Calculated properties

transition-state theory on r2SCAN+rVV10 predicts that RuO4 adsorbed on a full inhibitor layer of benzenethiol (bound by PhSH → C6H5* + S* + ½ H2; 1.9 per nm²) on bare Ru(0001) (1.57 nm² cell) (remark: not checked against measurements; the inhibitors move aside, over an unknown barrier; with estimated vibrations) has a Arrhenius activation energy of molecular desorption (250 °C) of 2.96 eV, a log10 of the prefactor of molecular desorption in s⁻¹ (250 °C) of 17.7, a log10 of the rate constant of molecular desorption in s⁻¹ (150 °C) of -17.5, a log10 of the rate constant of molecular desorption in s⁻¹ (250 °C) of -10.8 and a log10 of the rate constant of molecular desorption in s⁻¹ (350 °C) of -6.2.